DFT results

GeBiSe3 [R-3] | HSE06+D3(BJ) | energy of formation: -0.37 eV per atom
Na2PdH6 [Fm-3m], +2% axial strain in the [001] direction | GGA-PBEsol (remark: without LO-TO splitting) | top optical phonon: 1961 cm⁻¹